Simulation summary

harmonic transition-state theory on rev-vdW-DF2 gives Mo(NH)Cl* → MoNCl* + H* on the Mo/N-terminated β-Mo₂N(001) surface (remark: this method missed its lab check on barriers) a log10 of the forward rate coefficient in s⁻¹ at 200 °C of 2.9, a log10 of the forward rate coefficient in s⁻¹ at 300 °C of 4.7, a log10 of the forward rate coefficient in s⁻¹ at 400 °C of 5.9 and a log10 of the reverse rate constant in s⁻¹ at 300 °C, per site at unit coverages of 3.8.
r²SCAN+rVV10 + spin-orbit coupling predicts that substitutional Ni on the Pt site in freestanding 1T-PtS₂ monolayer (remark: such values missed their lab check) has a charge-state transition level (+1/0) referenced to the VBM of -0.37 eV, a charge-state transition level (+1/0) under the CBM of 2.39 eV, an ε(+1/0) vs. vacuum of -6.97 eV, a charge-state transition level (0/-1) referenced to the VBM of 1.68 eV, a charge-state transition level (0/-1) under the CBM of 0.33 eV and an ε(0/-1) vs. vacuum of -4.92 eV.
RPBE on rescaled r²SCAN geometries predicts that fluorine trapped by the tantalum vacancy in TaSi₂ (space group P6₂22) (F next to 2 Si, including the vacancy's formation, F taken from HF with release of H2, removed Ta referred to the pure element) (remark: not checked against measurements) has a dissolution energy neglecting zero-point vibrations of 4.70 eV and an E_sol incl. r2SCAN ZPE of 4.64 eV.
r²SCAN+rVV10 gives Si₂H₆(ads) on freestanding ML-MoS₂ (coverage 0.72 per nm², intact) (remark: not checked against measurements) an E_ads (negative for stable adsorption) of -0.27 eV.
RPBE gives fcc Cu Σ5 (001) twist grain boundary containing Zr (one solute atom per 0.64 nm²) (remark: only its sign in r2SCAN was checked against measurements) an effect of solute on work of separation, per solute atom, Rice-Wang (positive = cohesion-enhancing, negative = embrittling), ground-state solute site on either fracture surface of 0.74 eV.
DFT-HSE06 predicts that N on O's site in amorphous In-Zn oxide (In:Zn = 1:5) (at an O site originally bonded to Zn at 2.00 Å, Zn at 2.11 Å, In at 2.15 Å, In at 2.21 Å) (remark: a learned potential made the glass; not checked against measurements, and a related check on crystals missed; one site in one model) has an O-vacancy filling reaction energy vs. ½N₂ (q_empty = 0, q_filled = -1, EF at CBM, favorable below zero) of 1.15 eV and an O-vacancy filling reaction energy vs. ½N₂ (q_empty = +2, q_filled = -1, EF at CBM, favorable below zero) of 1.54 eV.
ωB97M-V//ωB97X-D3(BJ) gives gaseous ZnH (name: zinc monohydride) a Zn 4s character of the vertically ionized orbital of 48 %, a H 1s character of the vertically ionized orbital of 36 %, a proportion of the orbital vacated on vertical ionisation lying outside the occupied shells of the free atoms of 15 % and a r_rms of the orbital vacated on vertical ionisation of 1.8 Å.
DFT-PBEsol gives Mo substituting for Sc at the Σ5 (210)[001] symmetric tilt grain boundary in L12 Al3Sc (0.89 solute atoms per nm²) (remark: not checked against measurements) a segregation energy from the same sort of site in bulk Al₃Sc (negative if bound) at the most stable site of -0.39 eV.
DFT (LDA) gives yttrium–gadolinium co-doped tetragonal ZrO₂ (P42/nmc), on 6.25% and 6.25% of cation sites respectively, with 3.12% of O sites vacant as compensation (stress-free, one quasi-random Zr28Y2Gd2O62 cell) (remark: the same calculation in r2SCAN+rVV10 missed its lab check; a more distorted form of the stress-free polar phase is lower) an E − E_Pca2_1 of -74.3 meV per formula unit.
LAK ΔSCF on r²SCAN geometries predicts that an In atom (neighbours O at 2.04, 2.09, 2.11, 2.17 and 2.23 Å; nearest metal Zn at 2.98 Å) in In-Ga-Zn oxide (amorphous, 3:1:2 metal atomic ratio) (defect-free, quenched sample 7) (remark: not checked against measurements; a learned potential made the glass) has a ΔEB(In 3d) with respect to the pristine-film In average of 0.03 eV.
DLPNO-CCSD(T)/CBS//B3LYP-D4 plus ωB97M-V/SMD solvation predicts that the aqueous reaction Si(NH₂)₃-N(SiH₃)₂ + HF + H₃O⁺ (Si–N cleavage, silicon nitride cluster model) (3 further explicit waters, etchant at 1 mol/L, its parts already together, associative path) (remark: this method missed its lab check; the change with temperature is unreliable; probably overstates the barrier, as another protonated group would leave first; ωB97M-V's Si-N barriers are far below those from measured etch rates) has a log₁₀(k_TST/s⁻¹) per bond (80 °C, [preassociated etchant] = 1 M) of -0.5.
DFT-PBEsol predicts that w-Al₀.₇₅Sc₀.₂₅N with mutually compensating cation and nitrogen vacancies (2.08% and 2.08% of the respective sublattices) (stress-free, one quasi-random Al35Sc12N47 cell) has a κ⊥ (static, perpendicular to c, fixed strain) of 9.73 and an ε33^S (static) of 14.07.
RPBE//rev-vdW-DF2 predicts that the dissociation of adsorbed RuF into adsorbed Ru and F on Ru(0001) with 3.9 preadsorbed C atoms per nm² (1.02 nm² cell) (remark: the search may have missed a lower arrangement of the layer) has an activation energy (Ea) relative to the adsorbed reactant state of 1.33 eV, an activation barrier for the back reaction starting from separately adsorbed products of 0.15 eV and an ETS(covered) − ETS(clean), both relative to the gas phase of 0.15 eV.
rev-vdW-DF2 predicts that the reaction WF6(g) + 7/2 SiH4(g) → WSi2(s) + 3/2 SiF4(g) + 7 H2(g) (remark: this method missed its lab check, putting depositions too far uphill) has an electronic energy of reaction of -6.32 eV, a reaction free energy ΔG(T = 200 °C, pi = 1 bar for each gas) of -8.39 eV, a reaction free energy ΔG(T = 300 °C, pi = 1 bar for each gas) of -8.78 eV and a reaction free energy ΔG(T = 400 °C, pi = 1 bar for each gas) of -9.19 eV.
RPBE//rev-vdW-DF2 gives Ta(C₂H₄)F₄ on the Al-terminated (110) surface of Al₃Ta (remark: the same calculation in rev-vdW-DF2 missed its lab check; some starts fell apart, so it may be short-lived) an E_f (vs. Ta(s), CH₄(g), HF(g), H₂(g)) of -3.01 eV.
LAK + Boltzmann transport with a constant mean free path predicts that C15 CaAl₂ (r2SCAN structure) (remark: the same calculation in r2SCAN missed its lab check) has an ordinary RH at 295 K (low-field limit, negative if electron-like) of 3.15 ×10⁻¹⁰ m³/C.
r²SCAN+rVV10 predicts that adsorbed TiCl₄ on the hydroxylated (1̄11) surface of monoclinic HfO₂, with 2.3 terminal and 2.3 bridging OH groups per nm² (coverage 0.76 per nm², intact) (remark: not checked against measurements; a bond of the surface opens) has an E_ads (negative for stable adsorption) of -2.45 eV.
ωB97M-V//ωB97X-D3(BJ) predicts that the gas-phase dissociation TaCl4(OSiMe3) → TaCl4 + OSiMe3 (remark: not checked against measurements) has a bond dissociation energy at 0 K of 4.84 eV.
PBE0-D3(BJ)/SMD//B3LYP-D4 gives the aqueous cleavage of the Hf-O bond of Hf(OH)3-OTi(OH)3 (a cluster model of doped or mixed HfO2) by H2O2 (keeping its O-O bond) (3 further explicit waters, etchant at 1 mol/L, a path on which the metal first binds the new group) (remark: this method missed its lab check; includes the metal's uptake of water; the metal may hold too few waters; forms with a further bridge, which can be much lower, were left out) a Gibbs free energy change from the separated reactants to the product complex at 25 °C of -10.7 kJ mol⁻¹.
scalar-relativistic r²SCAN predicts that the Ar–Ge pair (neutral atoms, isolated) (lowest electronic state found) has a HOMO energy at 1.1 Å of -3.39 eV, a HOMO energy at 1.2 Å of -3.44 eV, a HOMO energy at 1.3 Å of -3.51 eV, a HOMO energy at 1.4 Å of -3.58 eV, a HOMO energy at 1.5 Å of -3.66 eV and a HOMO energy at 1.6 Å of -3.74 eV.
rev-vdW-DF2 predicts that Si-doped stepped Ir(211) (one substitutional dopant in the top plane) has a Si height above the topmost atoms of the clean surface of -0.11 Å, a distance of Si from the ideal lattice position of 0.11 Å, a shortest Si–Ir distance of 2.53 Å, a Bader charge on Si of 0.65 e and a maximum host-atom displacement Δr_max of 0.03 Å.
r²SCAN+rVV10 gives the perovskite phase of KNbO₃ (stress-free, space group R3m, pseudocubic axes a ≤ b ≤ c) (remark: this method missed its lab check; the cell is polar, so this may be a frozen ferroelectric's response; one mode may be slightly unstable) a polar soft-mode frequency ωSM along a of 210 cm-1, a soft-mode frequency along the b axis of 210 cm-1, a frequency of the soft mode polarized along c of 210 cm-1, a soft-mode fraction of the ionic dielectric constant along a of 0.73, a relative weight of the soft mode in the phonon part of the permittivity (E ∥ b) of 0.17 and a ratio of the soft-mode dielectric strength to the ionic permittivity along c of 0.17.
HSE06 ΔSCF on r²SCAN+rVV10 geometries gives a C atom (in C7H6O; bonded to 3 C) of reacted benzaldehyde (turned into C8H9O (with CH3 from the slab, on Si)) on trimethylsilylated α-cristobalite SiO₂(101) (2.4 OSiMe3/nm², 2.4 OH/nm²) (coverage 0.61 per nm²) (remark: its lab check passed, but had no case like this; one of several forms of this termination; other products may be lower) a C 1s binding energy (referenced to the vacuum level of the adsorbate-free surface, calibrated to one measured line) of 289.30 eV.
DFT-HSE06 predicts that Zn on the Al site in sapphire (Al₂O₃) (charge 0, spin 1/2, about C1 symmetry, nucleus: Zn with 6 O at 1.92 to 2.12 Å, part of the defect, 2.08 Å from the atom with the most spin) has a ⁶⁷Zn quadrupolar coupling constant CQ of 34.4 MHz, an electric field gradient asymmetry parameter of 0.39, an integrated spin magnetization in the atom's Voronoi volume of 0.127 electrons, an atomic s spin population ρs (PAW sphere) of -0.016 electrons, an integrated p spin density inside the atomic PAW sphere of -0.018 electrons and a d-orbital spin population in the atom's PAW sphere of 0.161 electrons.
binary-encounter-Bethe (BEB) theory on Hartree-Fock orbitals with an ωB97M-V threshold predicts that gaseous BF(NH2)2 (name: diaminofluoroborane) (remark: not checked against measurements) has a total ionisation cross section σ_ion for 70 eV electrons of 7.19 Å², a total ionisation cross section σ_ion for 100 eV electrons of 7.32 Å², a total ionisation cross section σ_ion for 200 eV electrons of 6.20 Å², a total ionisation cross section σ_ion for 500 eV electrons of 3.84 Å² and a total ionisation cross section σ_ion for 1000 eV electrons of 2.38 Å².
LDA on PBEsol geometries gives randomly distributed C vacancies in WC (space group P6̄m2) (5.9 per 100 lattice sites, or 12% of the C sites) a N(EF) of 0.31 states/(eV atom).
r²SCAN molecular dynamics gives the Ge knock-on in Ge (space group Fd3̄m) (bonded to 4 Ge, 144-atom cell at 0 K, kicked along [0.69 1 -0.38], 54° from pointing at a bonded neighbour, on a line that passes 1.3 Å from the Ge atom 4.5 Å ahead, one trajectory after a recoil of 27.1 eV) a distance of the primary knock-on atom (PKA) from its initial position at 669.98 fs of 7.26 Å.
TASK predicts that an interstitial H atom near the interface of a HfO₂ layer on Si(001) (7.9 Å into the Si from interface 2, the lower (001) face of Si against HfO2, bonded to 2 Si at charge +1, bonded to 1 Si at charge -1) (remark: one site in one model; its depth differs with its charge; the same calculation in HSE06 missed its lab check) has an effective correlation energy U (negative for negative-U behavior), charge state 0 of -0.04 eV.
scalar-relativistic r²SCAN gives an isolated pair of neutral Ti and Rh atoms (lowest electronic state found, head-on collision, by centre-of-mass energy) (remark: not checked against measurements; r2SCAN's free Ti atom has a configuration that isn't the lowest in CCSD(T)) a r_min(E = 1 eV) of 1.523 Å, a r_min(E = 3 eV) of 1.478 Å, a r_min(E = 10 eV) of 1.373 Å, a r_min(E = 30 eV) of 1.219 Å and a r_min(E = 100 eV) of 1.003 Å.
DFT-PBEsol gives B on the Si site in C54 TiSi₂ (space group Fddd) (remark: not checked against measurements) an Ω_rel of -5.8 Å³, a strain derivative of the formation energy under tensile biaxial strain in the (001) plane of 76 meV/% and a strain coefficient of the formation energy for uniaxial stress along [100], tension positive of 28 meV/%.
ωB97M-V without VV10//ωB97X-D3(BJ) gives gaseous HfCl2(NH3) (name: amminedichlorohafnium) (remark: not checked against measurements; spin-contaminated) a static isotropic electronic polarizability α_iso of 16.1 Å³.
transition-state theory on rev-vdW-DF2//r²SCAN+rVV10 predicts that the etch step (*N)2(*NH)SiF + HF(g) + HF(g) → (*N)2SiF2···*NH2 + HF(g) (HF adding across the Si-N back bond (to *NH), with a second HF as the proton's relay) on β-Si₃N₄(0001) at surface densities of 6.0 F nm⁻² and 6.0 NH nm⁻² (1.50 nm² cell) (remark: r2SCAN+rVV10 missed its lab check on barriers; a lower path may exist) has a log10 k (k in s⁻¹, reaction from the adsorbed state, 25 °C) of -4.8, a log10 k (k in s⁻¹, reaction from the adsorbed state, 250 °C) of 1.6 and a log10 k (k in s⁻¹, reaction from the adsorbed state, 600 °C) of 4.8.